When a 2-atom Ni cluster on the bare, p(2×2)-reconstructed Si(100) surface with buckled dimers (lowest heaped or upright form) is calculated with r2SCAN+rVV10 (remark: an atom lies within the surface; the lowest form lies wholly beneath the top layer), the shortest Ni-Ni distance in the cluster is 2.48 Å, the nearest-neighbour distance to surface Si is 2.25 Å, the sum of the Bader charges of the cluster atoms is -0.44 e, the Hirshfeld-partitioned net spin moment on the supported cluster is 0.0 μB and the cluster–support adhesion energy, E_adh (gas-phase cluster fixed in the adsorbed geometry as reference, positive for binding) is 6.91 eV.

We ran r2SCAN+rVV10 on Ni_6/1T-PtSe2 (monolayer) (lowest heaped or upright form) and found that its shortest Ni-Ni distance in the cluster is 2.29 Å, its nearest-neighbour distance to surface Se is 2.27 Å, its sum of the Bader charges of the cluster atoms is 1.00 e, its Hirshfeld-partitioned net spin moment on the supported cluster is 3.5 μB and its cluster–support adhesion energy, E_adh (gas-phase cluster fixed in the adsorbed geometry as reference, positive for binding) is 5.95 eV.